crystal & space group & functional & result \\
\hline
ScHfPdCu & F4̄3m, cubic & r²SCAN & optical reflectivity R at 450 nm 28 %; optical reflectivity R at 550 nm 36 %; optical reflectivity R at 633 nm 55 %; optical reflectivity R at 650 nm 57 % \\
Ca₂RuPt₃Ge₄ & P4̄m2, tetragonal & r²SCAN & ε1 at 633 nm -4.4; imaginary part of the dielectric function at 633 nm 19 \\